Simulation summary

S substituting for Si at the tetragonal MoSi2(110)/N-terminated WC-type TaN(0001) coincidence interface, interfacial solute density of one atom per 0.71 nm², 4:9 surface cells in coincidence at 0.1°, TaN side strained by 2.8% and 2.5%; RPBE (remark: not checked against measurements; an idealized interface, with no sites tried inside the TaN); segregation energy from a substitutional site in bulk MoSi2 (negative if bound) (most stable site): -1.34 eV
Ti_Si at the (114)[1-10] symmetric tilt grain boundary in C11b MoSi2, replacing Si at the most open boundary site, coverage of one solute atom per 0.81 nm²; DFT (r2SCAN) (remark: not checked against measurements); segregation energy from a substitutional site in bulk MoSi2 (negative if bound): -1.49 eV
Sb on the Si site at the tetragonal MoSi2(110)/TiN(001) coincidence interface, most compressed Si site, solute density 1/1.06 nm⁻², coincidence cell 6:12, twist 1.7°, ε(TiN) = 2.7%, -3.8%; DFT (r2SCAN) (remark: not checked against measurements; an idealized interface, with no sites tried inside the TiN); segregation energy from a substitutional site in bulk MoSi2 (negative if bound): 0.05 eV